## Ru2Ge3 (Pbcn), (010) surface, ending in 2 Ge over 2 Ru
r2SCAN results
mean in-plane tensile surface stress: -1.4 N/m

## AgAuTe4 (P2/c), (21-2) surface, ending in Te over Te and Ag2Au2Te4
r²SCAN+rVV10 results
mean in-plane tensile surface stress: 0.3 N/m

## monoclinic CaSr5Te6 (C2/m, no. 12), (131) surface, CaSr5Te6 termination above CaSr5Te6
r²SCAN+rVV10 results
mean in-plane tensile surface stress: 0.6 N/m

## hexagonal Ga2FeHf6 (P-62m, no. 189), (0001) surface, half a plane of Hf3Fe termination above Hf3Ga2
r2SCAN results
mean in-plane tensile surface stress: 1.5 N/m

## CaPdSn2 (Cmcm), (001) surface, ending in Sn over CaPd
r2SCAN results
mean in-plane tensile surface stress: 1.8 N/m

## orthorhombic MgSe2 (Pnnm, no. 58), (101) surface, Se termination above Mg
r2SCAN results
mean in-plane tensile surface stress: 1.0 N/m

## Cu2ZnGeSe2S2 (Fmm2), (100) surface, ending in half a plane of Cu2S2 over ZnGeSe2
r2SCAN results
mean in-plane tensile surface stress: 0.2 N/m

## TiW (Pmmn), (011) surface, ending in TiW over TiW
r2SCAN results
mean in-plane tensile surface stress: 2.6 N/m

## C6H15NO8 (P21), (001) surface, ending in H (out of CH) over H, N, half a plane of H, half a plane of H, H, C, C (out of CH) and H2O
r²SCAN+rVV10 results
mean in-plane tensile surface stress: -0.3 N/m

## hexagonal CrBa3S5 (P6_3/mcm, no. 193), (11-20) surface, S termination above 2 Ba
r2SCAN results
mean in-plane tensile surface stress: 0.7 N/m

## UAu2In (Fm-3m), (110) surface, ending in UAu2In over UAu2In
r2SCAN results
mean in-plane tensile surface stress: 1.7 N/m

## orthorhombic In2Sr3Ge (Cmcm, no. 63), (010) surface, Sr termination above 2 Sr
r2SCAN results
mean in-plane tensile surface stress: 0.7 N/m